compound & symmetry & system & functional & remark & result \\
\hline
low-density a-InGaZnO4 (ρ = 4.75 g/cm³) & - & O atom (bonded to 1 In, 1 Ga and 1 Zn at 1.81 to 2.07 Å), melt-quench model no. 8, without defects & LAK on r2SCAN geometries & such values missed their lab check; a learned potential made the glass & ¹⁷O C_Q 4.63 MHz \\
gas-phase dissociative ionization e⁻ + Ru(C2Me2)(CO)3 → Ru(CO)3⁺ + MeC≡CMe + 2 e⁻ & - & C2Me2: 2-butyne & r2SCAN-D4//ωB97X-D3(BJ) & not checked against measurements & Eth (thermochemical, 0 K) 9.75 eV \\
8-formula-unit perovskite SrTiO3 cell containing 1 La and 1 Na in place of Sr atoms & - & lowest-energy config. found, stress = 0, SG C2, pseudocubic a ≤ b ≤ c & r2SCAN+rVV10 & not checked against measurements & lattice constant a 3.881 Å; b-axis lattice constant 3.881 Å; c lattice parameter 3.900 Å; cell volume per formula unit 58.74 Å³; average M–X–M angle between connected octahedra 170.1 degrees \\
gas-phase ion-pair formation e⁻ + GaCl2(dmp) → GaCl2⁻ + dmp⁺ (rearranged) + e⁻ & - & dmp: 3-dimethylaminopropyl & r2SCAN-D4//ωB97X-D3(BJ) & not checked against measurements & Eth (thermochemical, 0 K) 6.09 eV \\
clean w-ZnO(10-10) & - & reaction ZnCl2* + NMe3(g) → ZnCl2(NMe3)* at a top Zn atom (originally bonded to 3 O), cell area 1.34 nm² & rev-vdW-DF2//r2SCAN+rVV10 & not checked against measurements; a state may be metastable & energy of reaction for ligand uptake -1.14 eV \\
the gas-phase dissociative ionization e⁻ + SbMe2(NCO) → SbMe2 + NCO⁺ + 2 e⁻ & - & - & B2GP-PLYP-D3(BJ)//ωB97X-D3(BJ) & not checked against measurements & Eth (thermochemical, 0 K) 15.35 eV \\
Cu2O(100) with 5.6×10¹⁴ cm⁻² bridging OH (copper native oxide model) & - & reaction O-H* + MoOF4 → O-MoF4(OH)*, 1.43 nm² supercell, gas pressure 10 Pa & transition-state theory on rev-vdW-DF2//r2SCAN+rVV10 & this method missed its lab check on sticking probabilities; an electron probably moves on adsorption; the product can fall back, so it assumes a further step that takes 1 s; with estimated vibrations & log₁₀ of the net reaction rate per surface site (s⁻¹) at 150 °C, side reactions ignored -1.6; log₁₀ of the net reaction rate per surface site (s⁻¹) at 250 °C, side reactions ignored -2.6; log₁₀ of the net reaction rate per surface site (s⁻¹) at 350 °C, side reactions ignored -4.3; log₁₀ of the net reaction rate per surface site (s⁻¹) at 450 °C, side reactions ignored -5.5 \\
V_Ta in a-Ru50Ta50 & - & mean value over the sites sampled & r2SCAN & not checked against measurements; a learned potential made the glass; only 2 sites gave a value; sites were chosen for an easy hop of the host's atom & energy barrier for a neighboring Ta atom to hop into the vacancy 0.83 eV \\
MeOH adsorbed on bare bixbyite Y2O3(111) & - & molecular adsorption, coverage 0.52 nm⁻² & rev-vdW-DF2//r2SCAN+rVV10 & at best metastable, as a reacted form is lower in r2SCAN+rVV10 & E_ads (negative for stable adsorption) -1.03 eV \\
OH-terminated m-HfO2(-111) (terminal OH: 2.3 nm⁻², bridging OH: 2.3 nm⁻²) & - & surface O atom (bonded to 2 H and Hf; donating an H bond to O; 0.1 Å above the adsorbate-free surface's top heavy atom) beside intact adsorbed ZrCl4, coverage = 0.76/nm2 & r2SCAN on r2SCAN+rVV10 geometries & at best metastable, as a reacted form is lower; a bond of the surface opens & ground-state QTAIM charge of O -1.33 e; final-state Bader charge of O, including the core-hole charge -0.86 e \\
third intermediate in the aqueous cleavage of the Si-Si bond of SiHF-Si on an edge of a ten-atom cage cut from silicon and capped with H, as on a (100) face (a cluster model of silicon) by F⁻ & - & 3 further explicit waters, etchant at 1 mol/L, associative path; at this point: with the bond broken and a new group on the center & B3LYP-D4/C-PCM & - & length of the Si–Si bond to the leaving group 4.398 Å; new Si–O bond length 1.939 Å; angle between the newly bound group and the leaving group at the reaction center 42 degrees \\
β-silicon nitride & - & complex formed by a nitrogen-site vacancy and a silicon-on-nitrogen antisite, charge +1, spin 1/2, on the N site with 3 Si at a mean 1.73 Å and the N site with 3 Si at a mean 1.74 Å, about C1 symmetry, nucleus: Si with 3 N at 1.73 to 1.74 Å, 3.02 Å from the atom with the most spin & DD-PBE0 on HSE06 geometries & - & local spin population from Voronoi analysis 0.205 electrons \\
the reaction Sc(Me-amd)3(g) + 3 Al(CH3)3(g) → Al3Sc(s) + 3 CH3CHNCH3(g) + 9/2 C2H4(g) + 3 HCN(g) + 6 H2(g) & - & Me-amd: N,N'-dimethylacetamidinate & ωB97M-V with measured sublimation enthalpies and rev-vdW-DF2's formation energy of the solid & this method missed its lab check & ΔrH(298 K) 11.97 eV \\
intermediate in the gas-phase exchange of ligands between MoO2Br2 and AlH(CH3)2 to give MoH(O)2Br and Al(CH3)2Br & - & on the singlet surface, new bonds made with the old ones still present & ωB97X-D3(BJ) & - & entropy change from the isolated reactants at 298 K and 1 bar -171.3 J/(mol K); d(Mo–Al) of the additional bond between the reactants 3.13 Å; Mayer bond order (MBO) of the additional Mo–Al bond linking the reactants 0.18; sum of Hirshfeld charges on the atoms of the first reactant -0.03 e \\
gas-phase dissociative electron attachment e⁻ + GeH3(OtBu) → GeH3 + OtBu⁻ & - & - & ωB97M-V//ωB97X-D3(BJ) & not checked against measurements & Eth (thermochemical, 0 K) 1.92 eV \\
[NbO(NH2OH)(OH)3(H2O)]⁰(aq) & - & distorted octahedral, singlet, ligand bound by 1 O on N, protonated at amine N; ligand, in any protonation state: hydroxylamine & B3LYP-D4/C-PCM with no outer waters & - & largest harmonic wavenumber 3835 cm-1 \\
interstitial hydrogen in amorphous indium gallium oxide (In:Ga = 2:1) & - & electron chemical potential at the CBM, ½H2 as the reservoir & HSE06 (relaxed in HSE06) & a learned potential made the glass; the activation energy is too high, to judge by measurements & sample-to-sample σ of the lowest-site formation energy plus long-range migration barrier, q = +1 0.06 eV \\
methylated amorphous SiO2 (a model of SiOCH), with 2.8 Si-CH3 and 1.4 OH per nm² & - & reaction O-H* + Ru(EtCp)2 → O-Ru(EtCp)* + EtCpH (Ru(EtCp)2 = bis(ethylcyclopentadienyl)ruthenium) at a full inhibitor layer of bis(dimethylamino)dimethylsilane (bound by SiMe2(NMe2)2 + H* → SiC4H12N* + C2H7N; 0.7 per nm²), 1.45 nm² cell, gas at 10 Pa & transition-state theory on optB88-vdW//r2SCAN+rVV10 & not checked against measurements; an unconfirmed saddle; one patch of a glass that a learned potential made; the slab may have a lower form; with estimated vibrations & Arrhenius Ea of the reaction from the adsorbed state at 250 °C 2.14 eV; base-10 logarithm of the unimolecular rate constant from the adsorbed state in s⁻¹ at 250 °C -7.5; log10 of the back-reaction rate constant in s⁻¹ at 250 °C 7.5; log10 of the reaction probability per impingement at T = 250 °C -18.9 \\
Ru in place of one N atom in the top plane of the TiN(100) surface & - & Ru shifts off the site during geometry optimization & rev-vdW-DF2 & - & Ru height above the topmost atoms of the clean surface 1.03 Å; distance of Ru from the ideal lattice position 1.03 Å; nearest-neighbor Ru–Ti distance 2.48 Å; Ru Bader charge -1.19 e; Δr_max (host atoms) 0.10 Å \\
a-In-Ga-O (cation ratio In:Ga = 1:1) & - & Ga atom (bonded to 5 O; 2.79 Å from the defect) at interstitial H (charge -1; as a hydroxyl; nearest metals Ga at 2.5 Å, In at 2.6 Å, Ga at 2.8 Å, In at 3.2 Å and In at 3.3 Å) & HSE06 on r2SCAN geometries & such values missed their lab check; a learned potential made the glass; metals trap two of the electrons, and in HSE06 such forms are almost never as stable as charge +1 & gallium-71 quadrupolar coupling C_Q 18.0 MHz \\
amorphous indium gallium zinc oxide with an atomic ratio of In:Ga:Zn = 1:3:6 & - & O atom (neighbours Ga at 1.85 Å (which has 4 O), Zn at 2.07 Å (5 O), In at 2.26 Å (5 O), Zn at 2.41 Å (4 O); 2.43 Å from the defect) at an O vacancy (charge +1; the missing O was bonded to 1 Ga and 2 Zn; nearest metals Zn at 1.6 Å, Ga at 1.8 Å, Zn at 2.4 Å, Zn at 2.6 Å and Ga at 2.8 Å) & LAK on r2SCAN geometries & not checked against measurements; a learned potential made the glass; this form is never the stable one in HSE06 & A_iso(¹⁷O) -56.1 MHz; ¹⁷O hyperfine principal value (smallest in magnitude) -41.6 MHz; intermediate-magnitude principal value of the ¹⁷O hyperfine tensor -41.9 MHz; largest-magnitude principal value of the ¹⁷O hyperfine tensor -84.8 MHz \\
[In(C10H8N2)(H2O)4]³⁺ dissolved in water & - & octahedral, singlet, ligand bound by 2 ring N; ligand, in any protonation state: 2,2′-bipyridine & B3LYP-D4/C-PCM with no outer waters & - & largest harmonic wavenumber 3798 cm-1 \\
hydrogenated amorphous silicon nitride (SiN:H) with 20% H (modelled as Si44N62H26) & - & one NH3 molecule, at one cell's lowest site, centred 1.89 Å from the nearest atom of the undisturbed glass, closest contact H to N 1.78 Å & r2SCAN+rVV10 & not checked against measurements; the glass is a bond-switching model; for the intact gas, which may also react with the glass & solution energy (relative to the free gas, negative if bound) -0.82 eV; zero-point correction to the dissolution energy 0.17 eV \\
diamond cubic silicon & Fd-3m & tantalum interstitial, charge 0, spin 1/2, about C3v symmetry, nucleus: Si with 4 Si at 2.32 to 2.40 Å and 1 Ta at 2.52 Å, 2.52 Å from the atom with the most spin & DD-PBE0 on HSE06 geometries & sensitive to the k-mesh; the isotropic part lacks core polarization & isotropic hyperfine constant a(²⁹Si) 10.5 MHz; ²⁹Si dipolar hyperfine coupling T (A∥ = a_iso + 2T) -1.37 MHz \\